Computed values

Task: estimate the PBE result for the (110) surface plane of B2 NiAl in Pm-3m (thickness t = 8.2 Å).
Answer: average nearest-neighbor distance 2.459 Å, film thickness (nucleus to nucleus) 6.284 Å and min. internuclear distance 2.417 Å